[r2SCAN+rVV10] ZnInAlAs2Te (space group Cm): calculated E_gap = 1.35 eV